SmMg2Pt2Sb3 [P3m1] by r2SCAN (remark: 4f moments left out) → total magnetic moment per atom 0.00 μB/atom
MgV2O2(PO4)2 [C2/m] by r2SCAN+U → E_f -2.61 eV per atom
Cs4IO(IO3)3 [P1] by HSE06 → calculated bandgap 3.24 eV
K3NiO2 [P42/mnm] by r2SCAN → total magnetic moment per atom 0.17 μB/atom